DFT results

formula	space group	case	method	remark	result
pyrochlore Mn₂Sc₂O₇	-	neutral V_Sc, in the scandium-rich limit	r²SCAN+U	-	E_f 13.83 eV
Li₇TaO₆	R3	Er_Li, 3a position with (x, y, z) = (0, 0, 0)	r²SCAN with HSE06 band edges	further charges may be stable	number of unpaired spins in the +2 charge state (4f electrons not counted) 0.00; number of unpaired spins in the +1 charge state (4f electrons not counted) 1; number of unpaired spins in the 0 charge state (4f electrons not counted) 2
SrCaP₂	P6̄2m	As_P, on the 2e position, fractional coordinates 0, 0, 0.19	r²SCAN+rVV10 with HSE06 band edges	-	zero-phonon transition energy for hole capture by the q = -1 defect 0.98 eV; reorganisation energy λ for hole capture by a centre of charge -1 0.56 eV; average phonon energy ⟨ħω⟩ for hole trapping at a defect of charge -1 38 meV; Huang–Rhys factor S (lower bound, hole capture, q = -1) 14.7; classical barrier height Eb for nonradiative h⁺ capture at q = -1 0.08 eV
Ti₀.₅Hf₀.₅P₂	Pnma	random alloy	DFT-r2SCAN	-	average volume per atom 15.4 A^3/atom
MgB₂S₄O₁₆	C2/c	(001)-oriented surface, O termination above SO	DFT-r2SCAN	-	position of filled surface states above the valence band edge 0.93 eV; offset of the empty surface band minimum below the bulk CBM 0.31 eV; isotropic surface stress f (tensile positive) -0.1 N/m
Sc₃.₇₅Zr₁.₂₅Sn₃	P6₃/mcm	random alloy	DFT-r2SCAN	-	average volume per atom 23.2 A^3/atom
chalcopyrite silver aluminum selenide	-	Al_Se, under the most favorable growth conditions for the defect	r²SCAN with HSE06 band edges	-	formation energy with the Fermi level at midgap 4.30 eV
Hf2ON2	P1	O vacancy, site 1a at 0.56 0.03 0.78	r²SCAN with HSE06 band edges	further charges may be stable	(1+/2+) double donor level above the valence band 1.63 eV; (1+/2+) double donor level below the conduction band 1.52 eV; (0/1+) donor level above the valence band 2.12 eV; donor ionization energy (0/1+) 1.04 eV
rubidium nickel tribromide	P6₃/mmc	(112̄0)-oriented surface, a half layer of RbNiBr termination above Br, from the bulk band edges	r²SCAN+U+rVV10	-	E_vac − E_VBM 6.03 eV
MgAu₂F₈	C2/m	(001)-oriented surface, AuF₄ termination above Mg	r²SCAN+rVV10	-	outward relaxation of surface Au atoms relative to the slab center -0.01 Å
Sc₄CON₂	I4/mmm	(101)-oriented surface, ScN termination above ScC	DFT-r2SCAN	-	work function Φ 3.61 eV
h-boron nitride	-	nearest-neighbor Al_B–C_B pair	DFT-r2SCAN	-	Eb (positive = bound) for Al_B (q = 0) + C_B (q = +1) → (Al_B-C_B) (q = +1) 0.41 eV; Eb (positive = bound) for Al_B (q = 0) + C_B (q = 0) → (Al_B-C_B) (q = 0) 0.17 eV; Eb (positive = bound) for Al_B (q = -1) + C_B (q = 0) → (Al_B-C_B) (q = -1) 0.54 eV
Ca₆NbO₈	Fm3̄m	(100)-oriented surface, O termination above Ca₄O₂, from the bulk band edges	DFT-HSE06	-	E_vac − E_VBM 1.99 eV
Sc6As2S	C2/m	-	DFT-r2SCAN	-	E_form -1.21 eV atom⁻¹
wurtzite gallium nitride	P6₃mc	nearest-neighbor C_Ga–V_Ga pair	DFT-HSE06	-	(1+/2+) double donor level above the valence band 0.50 eV; (1+/2+) double donor level below the conduction band 2.70 eV; (0/1+) donor level above the valence band 0.84 eV; donor ionization energy (0/1+) 2.36 eV; acceptor ionization energy (1-/0) 1.56 eV; (1-/0) acceptor level below the conduction band 1.64 eV
C₄H₄CdN₄O₆	P2₁/c	(100)-oriented surface, a half layer of O termination above N, O, O, O, H, H, a half layer of O and H	r²SCAN+rVV10	-	cleavage energy per unit area 24.2 meV/Å²; position of filled surface states above the valence band edge 0.44 eV; isotropic surface stress f (tensile positive) 0.0 N/m
Nb₂(PO₄)₃	C2/c	neutral V_O, Wyckoff site 8f, x = 0.07, y = 0.43, z = 0.92, O-rich chemical potential	DFT-r2SCAN	-	formation energy before relaxation 5.45 eV; change in total magnetic moment 0.0 μ_B
Mg6Sn2Ge	Immm	(001) surface, ending in half a plane of Mg2Ge over Mg2Sn, from the bulk band edges	DFT-r2SCAN	-	E_vac − E_VBM 3.58 eV
lanthanum phosphate	P6₂22	(213̄0)-oriented surface, O (out of LaPO₆) termination above O, a half layer of La₂P₂O₂, O, LaPO₅ (out of LaPO₆) and O, from the bulk band edges	DFT-HSE06	-	electron affinity 1.35 eV
Sr2Ti3O8	C2/m	Li on Sr's site, in the growth that favours it most	r²SCAN with HSE06 band edges	-	defect formation energy at the valence band maximum (q = +2) -0.43 eV; defect formation energy at the valence band maximum (q = +1) 0.42 eV; defect formation energy at the valence band maximum (q = -1) 2.74 eV
PdGeS₃	C2/m	S_Ge, under the most favorable growth conditions for the defect	r²SCAN+rVV10 with HSE06 band edges	further charges may be stable	formation energy with the Fermi level at midgap 2.45 eV
Y3VO7	C2221	(110) surface, ending in O over O and O, from the bulk band edges	DFT-r2SCAN	-	E_vac − E_VBM 6.54 eV
monoclinic hafnium oxide	-	nearest-neighbor Ti_Hf–V_Hf pair	DFT-HSE06	the host may rearrange around Ti_Hf–v_Hf(0); the host may rearrange around Ti_Hf–v_Hf(-1); Ti_Hf–v_Hf can rearrange into a lower defect	acceptor ionization energy (1-/0) 1.92 eV; (1-/0) acceptor level below the conduction band 3.76 eV
BiCmCl₆	C2	-	r²SCAN+rVV10	-	net magnetisation 7 μB per formula unit; μ0M 0.33 T
Ba₅Hf₄S₁₃	I4/mmm	(001)-oriented surface, S termination above Ba	r²SCAN+rVV10	-	E_surf 0.45 J/m²
Gd₂(C₃H₂O₆)₃·6H₂O	R32	(0001)-oriented surface, 3 H termination above 3 H and 3 O, from the bulk band edges	r²SCAN+rVV10	-	E_vac − E_VBM 6.58 eV
C4H20MnN4Te2	C2/c	neutral Mn vacancy, Mn-rich	r²SCAN+rVV10	-	E_f 3.11 eV
CaMnSn	P4/nmm	(100)-oriented surface, a half layer of CaMnSn termination above CaMnSn, from the bulk band edges	DFT-r2SCAN	-	electron affinity 3.48 eV
Ca2BiO2(AsO4)	Cmc21	N on O's site, site 4a at 0 0.18 0.76	r²SCAN with HSE06 band edges	-	unpaired-electron count n_unp at a net charge of +1 0.00; unpaired-electron count n_unp at a net charge of 0 1; unpaired-electron count n_unp at a net charge of -1 0.00
arsenopyrite-type rhodium diantimonide	-	C_Sb, Wyckoff position 4e (0.16, 0.14, 0.83), at the chemical potential limit most favorable to the defect	r²SCAN with HSE06 band edges	-	defect formation energy at the valence band maximum (q = +1) 4.05 eV; defect formation energy at the valence band maximum (q = 0) 4.16 eV; defect formation energy at the valence band maximum (q = -1) 4.64 eV
TlSbP₂S₆	P2₁	F_S, Wyckoff 2a (0.09, 0.7, 0.23), at the chemical potential limit that most favors the defect	r²SCAN+rVV10 with HSE06 band edges	-	defect formation energy at the valence band maximum (q = +1) -0.67 eV; defect formation energy at the valence band maximum (q = -1) 2.52 eV
As₁.₂₆₇Sb₀.₇₃₃Te₃	R3̄m	random alloy	r²SCAN+rVV10	-	E_form -0.03 eV atom⁻¹